Calculated properties

* NaCl-type MoN: LDA (remark: doubtful: it includes the strain energy of another functional's geometry) E − E(NiAs-type) 397.0 meV/atom